Simulation summary

- amorphous SiO$_2$ surface with 4.1 OH groups per nm², band of the twist of CH2 bonded to C and Si (mixed with the rock of CH3 bonded to C; one mode per cell) at the reacting site before the step O-H* + O-Si(nPr)Cl2* → (O)2Si(nPr)Cl* + HCl (earlier: Si(nPr)Cl3 binds at O-H and loses Cl as HCl), in-plane cell area of 1.5 nm²: r2SCAN+rVV10 (remark: one small patch, and a learned potential made the glass) share of the named motion in the band 41 %